HSE06 on r2SCAN geometries run on amorphous InGaO_x (In/Ga = 2/1), H on metal at an O vacancy holding one H (charge +1) (remark: such values missed their lab check, which had only other elements; a learned potential made the glass; some sites aren't minima in HSE06; some sites include a lasting rearrangement of the glass) finished: mean abs(C_Q) for ²H over 24 sites = 0.054 MHz, ²H C_Q magnitude (min. of 24 sites) = 0.030 MHz, magnitude of the ²H NQCC C_Q, highest of 24 sites = 0.080 MHz, 1σ scatter of absolute ²H C_Q values over 24 sites = 0.016 MHz, ⟨abs(C_Q)⟩ of ²H over 5 sites bonded to 2 In = 0.051 MHz, site-averaged ²H quadrupolar coupling magnitude abs(C_Q) over 4 sites bonded to 2 In and 1 Ga = 0.048 MHz